With r2SCAN+rVV10, we obtain for an unsupported 10-cation-layer (111) slab cleaved from ferroelectric o-HfO2 (Pca21) (polarized along c, with F⁻ adsorbates on the positive surface and fluorine substituted for oxygen on the negative, each at a coverage of 1 per 45 Å²) (remark: not checked against measurements) a mean cation Bader charge in cation layer 1 (counted from the polarization's positive face) of 2.65 e, a mean cation Bader charge in cation layer 2 (counted from the polarization's positive face) of 2.66 e, a mean cation Bader charge in cation layer 3 (counted from the polarization's positive face) of 2.66 e, a mean cation Bader charge in cation layer 4 (counted from the polarization's positive face) of 2.66 e, a mean cation Bader charge in cation layer 5 (counted from the polarization's positive face) of 2.66 e and a mean cation Bader charge in cation layer 6 (counted from the polarization's positive face) of 2.66 e.
Calculations on an unsupported 6-cation-layer (100) slab cleaved from ferroelectric o-ZrO2 (Pca21) (polar axis [001], replacements of 3 O by 2 N, 1 per side per 26 Å² cell) with r2SCAN+rVV10 (remark: not checked against measurements) yield a mean cation Bader charge in cation layer 1 (counted from the surface, mean of both faces) of 2.47 e, a mean cation Bader charge in cation layer 2 (counted from the surface, mean of both faces) of 2.58 e and a mean cation Bader charge in cation layer 3 (counted from the surface, mean of both faces) of 2.68 e.
Calculations on a free-standing (112) slab of tetragonal (P42/nmc) Hf0.5Zr0.5O2 with 8 cation layers (hkl relative to a 3.6 Å × 3.6 Å × 5.2 Å cell, alternating Hf and Zr cation planes, each surface covered with 5 H2O per 37 Å² cell) with r2SCAN+rVV10 (remark: not checked against measurements; it may have no barrier to the lower form; some molecules are loosely bound and turn easily; sensitive to the arrangement of H; only metastable) yield a mean cation Bader charge in cation layer 1 (counted from the face with the higher vacuum level) of 2.70 e, a mean cation Bader charge in cation layer 2 (counted from the face with the higher vacuum level) of 2.67 e, a mean cation Bader charge in cation layer 3 (counted from the face with the higher vacuum level) of 2.68 e, a mean cation Bader charge in cation layer 4 (counted from the face with the higher vacuum level) of 2.68 e, a mean cation Bader charge in cation layer 5 (counted from the face with the higher vacuum level) of 2.68 e and a mean cation Bader charge in cation layer 6 (counted from the face with the higher vacuum level) of 2.67 e.
Calculations on a free-standing (100)-oriented anatase TiO2 film (I41/amd, 8 cation layers thick) (2×1 cell with per-face substitution 2 × (3 O ⟶ 2 N), 72 Å² cell area) with r2SCAN+rVV10 (remark: not checked against measurements) yield a mean cation Bader charge in cation layer 1 (counted from the surface, mean of both faces) of 2.12 e, a mean cation Bader charge in cation layer 2 (counted from the surface, mean of both faces) of 2.27 e, a mean cation Bader charge in cation layer 3 (counted from the surface, mean of both faces) of 2.33 e and a mean cation Bader charge in cation layer 4 (counted from the surface, mean of both faces) of 2.36 e.
With r2SCAN+rVV10, we obtain for a cubic AlN (100) slab model (rock salt, Fm-3m, 8 cation layers, no substrate) (2×2 surface unit cell, area 32 Å², H2O adsorbed on both sides, 2 on each) (remark: not checked against measurements; it may have no barrier to the lower form; only metastable) a mean cation Bader charge in cation layer 1 (counted from the surface, mean of both faces) of 2.44 e, a mean cation Bader charge in cation layer 2 (counted from the surface, mean of both faces) of 2.47 e, a mean cation Bader charge in cation layer 3 (counted from the surface, mean of both faces) of 2.47 e and a mean cation Bader charge in cation layer 4 (counted from the surface, mean of both faces) of 2.47 e.